* AlC2MgV4 (space group #187): r2SCAN+D3(BJ) density of states within about 0.2 eV of the Fermi level 0.595 states/eV per atom
* BiLaNi2Sb (space group #129), (100) surface plane, 6.8 Å slab: r2SCAN meta-GGA work function 3.93 eV
* Cr8GaTa3 (space group #156), Mo_Cr center (site 2 of 4), 1/24 substitution: revTPSS (remark: doubtful: it includes the strain energy of another functional's geometry) substitution energy 0.41 eV
* gahnite (Al2O4Zn): HSE06 hybrid DFT calculated widest gap near the Fermi level 5.989 eV, calculated gap between filled and empty levels 5.989 eV
* Fe5B2Si (space group Fmmm), Pb substituting for Fe (4-fold site), 1 in 20: r2SCAN meta-GGA (remark: doubtful: it includes the strain energy of another functional's geometry) substitution energy 6.52 eV
* CsRb2Cr3Se6 (space group Cm): DFT (PBEsol) formation energy -0.75 eV per atom
* V5Al4 (space group I4/mmm), (110) surface, 6.1 Å film: HISS (remark: doubtful: it includes the strain energy of another functional's geometry) surface energy 2.03 J/m²
* Mo6Ta (space group #148), (11-20) surface plane, 11.8 Å slab: EAM (force field) surface energy 2.35 J/m²
* Cs2Te3 (space group #71), Sb_Te center (4-fold site), 1/21 substitution: DFT (PBEsol) (remark: doubtful) calculated widest gap near the Fermi level 0.316 eV
* FePd4 (space group #87): DFT (PBEsol) volume 14.1 Å³ per atom
* HgS3Zn2 (space group #36): PET-OMat-S (machine-learned potential) shear modulus (Hill average) 25.73 GPa, Young's modulus (Hill average) 67.82 GPa, highest zone-centre vibration of the computed cell 310.8 cm⁻¹, Poisson's ratio (Hill average) 0.318, longitudinal speed of sound in a polycrystal 4.251 km/s, transverse speed of sound in a polycrystal 2.197 km/s
* Y4Ga2O (space group I4/mmm), (100) surface, 6.7 Å film: DFT (PBEsol) density of states within about 0.2 eV of the Fermi level 0.995 states/eV per atom
* Ir2La5Sn (space group #69), Bi_Sn center, 1/4 substitution: r2SCAN meta-GGA substitution energy -0.42 eV
* MgPd3Sc2 (space group #123), V_Pd^{0} center (next to 6 Pd and 8 Sc), vs. pure elements, 24 atoms/cell: PET-OMAD-S (machine-learned potential) formation energy 2.21 eV
* Cu2P2U (space group #164), (11-20) surface plane, 7.7 Å slab: r2SCAN meta-GGA (remark: doubtful) work function 3.88 eV
* IrRuSnTi (space group #119), Zn_Sn center, 1/8 substitution: HSE06 hybrid DFT substitution energy -0.07 eV